Calculated properties

Formula; Space group; System; Method; Remark; Result; experiment
MnCoP; Pnma; -; DFT-r2SCAN; -; formation energy -0.6 eV/atom; -
Pt; Fm-3m; -; DFT-r2SCAN; -; "density 21.18 g/cm³; energy above competing phases 2 meV/atom; cohesive energy 5.68 eV/atom"; density 21450 kg/m³ (cubic, 293 K), cohesive energy 565.3 kJ/mol (enthalpy of atomisation)
Ti3Ni2Al; Fd-3m; -; DFT-r2SCAN; -; "largest atomic moment 0.31 μB; magnetisation 0.21 T; size of the spin polarisation at Fermi level 47 %; lead of parallel spins over the best other order 10 meV per magnetic atom"; -
Ti2Mn3Al(10-10) slab; P6_3/mmc; non-spin-polarized; DFT-PBEsol; -; work function 4.0 eV; -
Ca2Gd2O5; Pbam; -; DFT-r2SCAN; -; "density 5.98 g/cm³; energy above competing phases 68 meV/atom; cohesive energy 6.36 eV/atom"; -
BiMnSiO5; C2/c; -; DFT-HSE06; -; formation energy -2.0 eV/atom; -
Mn2O(PO4); C2/c; -; DFT-HSE06; -; calculated band gap 1.7 eV; -
AlBO3; C2/c; -; diffusion Monte Carlo on cohesion (with LDA's fixed nodes); -; cohesive energy by diffusion Monte Carlo 6.56 eV per atom; -
Zr2Mo2Si; C2/m; -; DFT-r2SCAN; -; formation energy -0.4 eV/atom; -
LaFe2CAs; Cmcm; -; DFT-r2SCAN; -; magnetic moment 0.0 μB/atom; -
Nb6C; P-1; -; DFT-r2SCAN; -; volume 16 Å³/atom; -
BaC; C2/m; -; DFT-r2SCAN; -; volume 35 Å³/atom; -
NiRuTaO6; Pmmm; -; r2SCAN+U; -; magnetic moment 0.0 μB/atom; -
CoGeMo2Se6; Pm; -; r2SCAN+rVV10; -; volume 20 Å³/atom; -
MoFe2Ga4; I4/mmm; -; DFT-r2SCAN; -; magnetic moment 0.8 μB/atom; -
YCo4Al; Cccm; -; DFT-r2SCAN; -; "density 6.70 g/cm³; cohesive energy 4.65 eV/atom; states at Fermi level 0.748 per eV per atom"; -
YInN2; R3m; -; DFT-r2SCAN; the magnetic order is undecided; "largest atomic moment 0.13 μB; magnetisation 0.01 T; size of the spin polarisation at Fermi level 87 %"; -
MoGeBi; P4/nmm; -; r2SCAN+rVV10; -; magnetic moment 0.0 μB/atom; -
BaCoInO4; P2_1; -; r2SCAN+U; -; formation energy -1.9 eV/atom; -
GeSi2O2; P42/mnm; -; DFT-r2SCAN; -; "density 2.97 g/cm³; energy above competing phases 286 meV/atom; cohesive energy 5.31 eV/atom"; -
ZnGe2(NH3)2(CH3)2SeS3; P1; -; DD-RSH-CAM with spin-orbit coupling; -; calculated excess of the least direct gap over the band gap by DD-RSH-CAM 0.00 eV; -
FeV(BO3)2; R-3; -; DFT-HSE06; -; "calculated least direct gap 2.56 eV; density 4.17 g/cm³; energy above competing phases 2 meV/atom"; -
Mg2VO3; Cm; -; r2SCAN+U; -; "shear modulus 124 GPa; Young's modulus 301 GPa"; -
BaCuGaP2; Imma; -; DFT-HSE06; -; formation energy -0.7 eV/atom; -